Calculated properties

A C atom (bonded to 2 H, N and C; one of 4 alike) of intact adsorbed SiH2(NEt2)2 on hydroxylated monoclinic HfO2(-111), with 2.3 terminal OH and 2.3 bridging OH per nm² (coverage 0.57 per nm²) was studied in r²SCAN ΔSCF on r²SCAN+rVV10 geometries (remark: its lab check passed, but had no case like this), where its C 1s BE (vs. E_vac of the adsorbate-free surface, one-point calibration to experiment) equals 290.17 eV.
C on N's site next to a vacancy of N in beta-Si3N4 (P63/m) (on the N site with 3 Si neighbours at a mean 1.73 Å and the N site with 3 Si neighbours at a mean 1.74 Å, net spin 0 μB at charge 0 and 1 μB at charge -1) was studied in DD-r²SCAN, where its configuration-coordinate difference ΔQ between the q = 0 and q = -1 equilibrium geometries equals 4.33 amu^½ Å and its maximum atomic displacement between charge states 0 and -1 equals 0.63 Å.
a near-interface V_Si at SiO2/4H-SiC(1-100) (2.8 Å inside the 4H-SiC as measured from interface 1, site with 4 bonds to C) was studied in HSE (remark: one site in one model; the defect moves or rebonds away from this site), where its total spin magnetic moment (q = 0) equals 2 Bohr magnetons, its d(C–C), shortest across the vacancy in the 0 charge state equals 1.57 Å and its maximum on-site spin moment from Hirshfeld partitioning, on C, charge state 0 equals 0.49 Bohr magnetons.
H at the Σ5 (310)[001] symmetric tilt grain boundary in fcc Au (most stable site, one solute atom per 0.54 nm²) was studied in r²SCAN, where its minimum H-Au distance from the solute equals 1.80 Å, its Bader charge of the H solute equals -0.02 e and its V_Vor(H solute) equals 13.0 Å^3.
Within r²SCAN, a Ga atom (bonded to 4 O; 3.57 Å from the defect) at an O vacancy holding one H (charge +1; as H on metal; the missing O was bonded to 2 In and 1 Zn; nearest metals In at 2.0 Å, Zn at 2.1 Å, In at 2.1 Å, Zn at 2.9 Å and Ga at 3.6 Å) in amorphous phase of In-Ga-Zn-O with 2:1:2 cation stoichiometry (remark: not checked against measurements; a learned potential made the glass; without the cell's charged background, about 0.2 eV higher per unit of positive charge; with the core hole its sign may differ) is found to have an initial-state Ga 1s core-level shift (CLS) from the mean Ga binding energy in the defect-free film of 0.26 eV and a change in the atom's initial-state Ga 1s binding energy on introducing the defect of 0.09 eV.
Within RPBE//rev-vdW-DF2, the reaction Co(Me-amd)2* → Co(CH3NC(CH3)NCH2)(Me-amd)* + H* on Co/Si-terminated CoSi(100) precovered with 3.8 I per nm² (1.56 nm² cell, Me-amd: N,N'-dimethylacetamidinate) (remark: the barrier may be far too high, as the path may not begin at the reactant's lowest pose; the search may have missed a lower arrangement of the layer; the clean surface was searched harder than the layer; it binds differently on the clean surface) is found to have a change in apparent activation energy relative to the clean surface, both measured from the gas phase of 2.31 eV.
Within HSE06 on r²SCAN geometries, a Zn atom (bonded to 4 O; to 5 O without the defect; 2.61 Å from the defect) at an O vacancy (charge 0; the missing O was bonded to 2 In, 1 Ga and 1 Zn; nearest metals In at 1.4 Å, Ga at 1.7 Å, In at 2.5 Å, Zn at 2.6 Å and In at 3.5 Å) in amorphous In-Ga-Zn oxide (In:Ga:Zn = 10:1:1) (remark: such values missed their lab check; a learned potential made the glass) is found to have a ⁶⁷Zn C_Q of -22.3 MHz.
Within r²SCAN, an In atom (with a share of the trapped electrons; neighbours O at 2.16, 2.33, 2.41 and 2.51 Å; nearest metal In at 2.86 Å; 2.0 Å from the defect) at an O vacancy holding one H (charge -1; as H on metal; the missing O was bonded to 3 In and 1 Zn; nearest metals In at 2.0 Å, In at 2.0 Å, Zn at 2.3 Å, In at 2.5 Å and In at 3.7 Å) in amorphous phase of In-Ga-Zn-O with 5:1:3 cation stoichiometry (remark: a learned potential made the glass; it may ionize in a larger cell; metals trap two of the electrons, and in HSE06 such forms are almost never as stable as charge +1) is found to have a ns(defect) − ns(no defect) within the same atom's sphere of 0.23.
A Ga atom (bonded to 5 O; to 4 O without the defect; 2.45 Å from the defect) at interstitial H (charge +1; as a hydroxyl; nearest metals Ga at 2.4 Å, Ga at 2.6 Å, In at 2.8 Å, In at 3.1 Å and Zn at 3.3 Å) in low-density a-InGaZnO4 model with ρ = 5.24 g·cm⁻³ was studied in r²SCAN (remark: such values missed their lab check; a learned potential made the glass; includes a lasting rearrangement of the glass; the sign means little, as η is near 1), where its gallium-71 quadrupolar coupling C_Q equals 15.5 MHz and its electric field gradient asymmetry parameter equals 0.90.
Within harmonic transition-state theory on optB88-vdW//rev-vdW-DF2, dissociation of adsorbed H2 into 2 adsorbed H on Ru(10-15) precovered with 2.4 N,N'-dimethylacetamidinate per nm² (1.69 nm² cell, Me-amd: N,N'-dimethylacetamidinate) (remark: the same calculation in rev-vdW-DF2 missed its lab check on clean surfaces' barriers; an adsorbed state may be short-lived; it may split as it lands) is found to have a decadic logarithm of the forward rate coefficient in s⁻¹ at 200 °C of 8.7, a decadic logarithm of the forward rate coefficient in s⁻¹ at 300 °C of 9.4 and a decadic logarithm of the forward rate coefficient in s⁻¹ at 400 °C of 10.0.
Within HSE, the strontium-tungsten pair (Sr_Hf–W_Hf) in HfZrO4 (Pc, No. 7) (chemically ordered alloy, most stable configuration at every charge state) (remark: the supercell may bias an open shell's anisotropy; not checked against measurements) is found to have an ε(0/-1) − E_VBM at ΔV/V = -1.5% (hydrostatic) of 3.460 eV, a CTL (0/-1) referenced to the valence band edge, -2% in-plane biaxial strain on (001) of 3.419 eV, a Fermi level above EV at which the stable charge state changes between 0 and -1, at -1% strain under uniaxial stress along [100] of 3.405 eV and a Fermi level above EV at which the stable charge state changes between 0 and -1, at +1% strain under uniaxial stress along [100] of 3.484 eV.
Within rev-vdW-DF2//r²SCAN+rVV10, iridium (100) surface, bare before adsorption, with 0.9 × 10¹⁴ N atoms/cm² adsorbed (1.18 nm^2 surface supercell) (remark: r2SCAN+rVV10 missed its lab check on level shifts) is found to have an E_vac − EF of 5.80 eV and a ΔΦ relative to the unmodified surface of 0.00 eV.
An F atom (in C4F5; bonded to C; F-C 1.31 Å; one of 4 alike) of reacted hexafluorobutadiene (split into C4F5 (on Si) and F (on Si)) on F-terminated Si(100)-(2×1) (one F per dimer atom) (areal coverage of 0.85 per square nanometer) was studied in r²SCAN on r²SCAN+rVV10 geometries (remark: other products may be lower), where its ground-state partial charge on F from Bader analysis equals -0.65 e, its net Bader charge of the core-ionized fluorine atom, core-hole charge included equals 0.07 e, its change in adsorbate Bader electron population from the ground state to the core-hole state (overestimates electron transfer) equals 0.15 and its CLS_max − CLS_min for F 1s over like atoms (initial state) equals 0.70 eV.
Within HSE06 on r²SCAN geometries, P-4m2 Si3Ge with 7.5×10²⁰ Ti atoms/cm³ occupying 2.08% of the Si positions (ordered alloy, periodic array of neutral dopants, site beside 2 Si and 2 Ge, at the undoped r2SCAN lattice, no spin-orbit coupling) (remark: not checked against measurements) is found to have a conduction-band velocity normalised to the undoped value, after correction for supercell folding, at the energy to which one electron per dopant would fill the band of 0.73, a spectral weight of the unfolded conduction band at the hypothetical EF for n = N_dopant of 61 %, a relative Ti weight in conduction-band states at the one-electron-per-dopant filling level of 41 % and a conduction-band character from the original atom on the dopant site before substitution, at the one-electron-per-dopant Fermi level of 1.5 %.
Within LAK on r²SCAN geometries, an O atom (bonded to 1 Ga and 2 Zn; 2.60 Å from the defect) at an O vacancy holding one H (charge -1; as H on metal; the missing O was bonded to 2 Ga and 2 Zn; nearest metals Zn at 1.8 Å, Zn at 2.2 Å, Ga at 2.7 Å, Ga at 3.1 Å and Ga at 3.4 Å) in amorphous phase of In-Ga-Zn-O with 1:3:6 cation stoichiometry (remark: such values missed their lab check; a learned potential made the glass; it may ionize in a larger cell; metals trap two of the electrons, and in HSE06 such forms are almost never as stable as charge +1) is found to have a ¹⁷O C_Q of 4.04 MHz.
Within PBEsol ΔSCF on r²SCAN geometries, the lithium-fluorine pair (Li_Ga–F_i) in α-GaN (charge -1, atom: N with 1 F at 1.49 Å and 3 Ga at 1.95 to 1.99 Å, 1.5 Å from the defect) (remark: such values missed their lab check) is found to have a ΔEB(N 1s) relative to the perfect crystal of 1.47 eV.
Within HSE, Mn on Zr's site in PbZrO3 (Pbam) (remark: a further charge may be stable; this method missed its lab check) is found to have a minimum stable charge q_min of -2 e.
A surface Co atom (bonded to 9 Co, and to Sn of the adsorbate; level with the adsorbate-free surface's top heavy atom; one of 2 alike) beside reacted SnCl4 (split into Sn (on Co) and 4 × Cl (on Co)) on bare Co(0001) surface (areal coverage of 1.19 per square nanometer) was studied in RPBE ΔSCF on r²SCAN+rVV10 geometries (remark: its lab check passed, but had no case like this; its calibration, in a metal, may not carry over; other products may be lower; about the mean of a spin-split line), where its EB(Co 2p3/2) (EF = 0, calibrated to one experimental line) equals 778.17 eV.
An O atom (bonded to 1 Ga and 3 Zn; 2.70 Å from the defect) at interstitial H (charge -1; as a hydroxyl; nearest metals Zn at 2.4 Å, Zn at 2.6 Å, Zn at 2.6 Å, Zn at 2.6 Å and Zn at 2.7 Å) in amorphous ternary oxide containing gallium and zinc in a mole ratio of 1 to 2 was studied in HSE06 on r²SCAN geometries (remark: such values missed their lab check; a learned potential made the glass; metals trap two of the electrons, and in HSE06 such forms are almost never as stable as charge +1; includes a lasting rearrangement of the glass), where its ¹⁷O C_Q equals -2.17 MHz.
The reaction Ta-O + CH3OH → Ta-OCH3 + H-O of one molecule with one Ta-O bond in non-crystalline Ta2O5 (attack at the Ta of one TaO6 unit, 2.03 Å bond taken as typical, leaving O shared by 3 Ta at 130° and 135° to this bond) was studied in r²SCAN+rVV10 (remark: this method missed its lab check on reaction energies; a learned potential made the glass; other bonds change too; the search is unsure in glasses with a metal; the attacked bond doesn't fully break), where its change in Gibbs free energy on reaction at 1 bar per gaseous species and 25 °C equals 1.71 eV, its change in Gibbs free energy on reaction at 1 bar per gaseous species and 400 °C equals 2.49 eV and its change in Gibbs free energy on reaction at 1 bar per gaseous species and 900 °C equals 3.49 eV.
Within DFT-LDA, Ruddlesden-Popper Sr5Ti4O13 with 2 K for Sr and 2 Ta for Ti in 2 formula units (lowest arrangement found, stress-free, space group C2, the ideal Ruddlesden-Popper cell's axes a ≤ b, single domain at 0 K and fixed strain) (remark: the same calculation in r2SCAN+rVV10 missed its lab check; functionals disagree over twofold along one direction; the cell is polar, so this may be a frozen ferroelectric's response) is found to have a lowest principal static dielectric constant of 23.8, a second-largest principal static dielectric constant of 151 and a static dielectric constant κ along the highest-permittivity principal axis of 156.
The recoil ejection of Ni from the surface of pristine Ni(110) (E_recoil = 5.728 eV, directed along the outward normal, on the topmost Ni (7 Ni–Ni bonds to the slab), A_cell = 0.68 nm², T = 0 K, single run) was studied in r²SCAN molecular dynamics, where its maximum attractive force on the departing Ni atom equals 2.30 eV/Å, its upward displacement of the Ni atom at maximum force equals 0.93 Å, its exit angle relative to the surface normal as the nickel breaks free equals 1 deg, its lateral kinetic energy of the Ni atom as it clears the surface equals 0.00 eV, its slab KE as Ni clears the surface equals 0.21 eV and its maximum substrate atom displacement at the moment of Ni escape equals 0.20 Å.
the reaction (CH3)2NNH2* → CH3N(CH2)NH2* + H* on Mo(110) precovered with 2.9 (CH3)3CN per nm² (1.75 nm² cell) was studied in optB88-vdW//rev-vdW-DF2 (remark: the same calculation in rev-vdW-DF2 missed its lab check on clean surfaces' barriers), where its Ea from the adsorbed reactant equals 0.54 eV.
Within r²SCAN, osmium diffusion by exchange with a vacancy in ZrB2 (P6/mmm, No. 191) (substitutional on the Zr site, paired with V_Zr) (remark: not checked against measurements; may not be converged with the cell's size) is found to have a solute–vacancy binding energy (positive = attractive) of 0.84 eV.
Within r²SCAN with semicore states, a Ga atom (bonded to 5 O at 1.86 to 2.04 Å) in amorphous In-Ga-Zn oxide (In:Ga:Zn = 1:2:1) (defect-free, quenched sample 8) (remark: such values missed their lab check; a learned potential made the glass) is found to have a gallium-71 quadrupolar coupling C_Q of 9.7 MHz.
An O atom (of a hydroxyl; neighbours Zn at 2.04 Å (which has 4 O), In at 2.21 Å (6 O), In at 2.27 Å (5 O); H at 0.981 Å; 0.98 Å from the defect) at interstitial H (charge +1; as a hydroxyl; nearest metals Zn at 2.4 Å, Zn at 2.5 Å, In at 2.6 Å, In at 2.7 Å and In at 2.9 Å) in amorphous ternary oxide containing indium and zinc in a mole ratio of 2 to 1 (smeared by 1 eV, energy axis anchored to the peak position measured for ZnO) was studied in r²SCAN with half a core hole (remark: such values missed their lab check; a learned potential made the glass), where its E_onset (O K-edge, σ = 0.25 Mb) equals 533.83 eV, its O K-edge absorption centroid position in the 528–548 eV window equals 539.74 eV, its location of the 1st of 3 maxima in the O K-edge absorption cross-section equals 536.8 eV, its O K-edge XAS peak position (peak 2 of 3) equals 539.5 eV and its O K-edge XAS peak energy E_peak (3rd of 3) equals 545.6 eV.
Within r²SCAN-D4//ωB97X-D3(BJ), the gas-phase dissociative electron attachment e⁻ + AsMe2(NiPr2) → AsMe2⁻ + NiPr2 (remark: not checked against measurements) is found to have a 0 K thermochemical threshold energy of 1.49 eV.
Within r²SCAN, polar orthorhombic (Pca21) HfO2 with Al on 6.25% of the cation sites and Ta on 6.25% of the cation sites ((001) film at -2% biaxial strain, one quasi-random Hf28Al2Ta2O64 cell, uniform polarization reversal with the polar and spacer layers swapping roles) (remark: not checked against measurements) is found to have a ferroelectric switching barrier of 86.5 meV per formula unit, an energy difference between the reversed and initial states at fixed dopant positions of 9.6 meV per formula unit and a spontaneous polarization Ps (half the switched charge along c) of 54.8 μC/cm2.
h-AlN (layers fixed flat) with 16.7% Y on the cation sublattice in fully substituted c-axis columns (Al40Y8N48 supercell, zero stress) was studied in r²SCAN+rVV10, where its effective number of nearest neighbors of Al equals 4.0, its mean bond length around Al equals 1.944 Å, its effective number of nearest neighbors of Y equals 4.9, its mean bond length around Y equals 2.216 Å, its effective number of nearest neighbors of N equals 3.9 and its mean bond length around N equals 1.972 Å.
monoclinic P21/c HfO2 co-doped with Sc (6.25%) and Mo (3.12%) on the cation sublattice (fully relaxed Hf29Sc2MoO64 supercell, one special quasi-random structure) was studied in r²SCAN (remark: not checked against measurements), where its energy referenced to the polar Pca21 structure equals -59.7 meV per formula unit.
Within PBEsol on HSE06 geometries, interstitial O next to interstitial O in hexagonal La2O3 (P-3m1) (charge -1, spin 1/2, about C1 symmetry) (remark: this charge is never the stable one) is found to have a total spin-up minus spin-down population of the La atoms of 0.00 electrons and a total spin-up minus spin-down population of the O atoms of 1.00 electrons.
a single Sb atom adsorbed at the B step edge (triangular microfacet) of Pt(111) was studied in transition-state theory on RPBE with PBEsol's prefactor (remark: the same calculation in r2SCAN+rVV10 missed its lab check on barriers), where its Γ_hop per path on the terrace at 25 °C equals 2.8e+07 s⁻¹, its Γ_hop per path on the terrace at 100 °C equals 2.8e+08 s⁻¹, its Γ_hop per path on the terrace at 250 °C equals 3.7e+09 s⁻¹ and its Γ_hop per path on the terrace at 400 °C equals 1.6e+10 s⁻¹.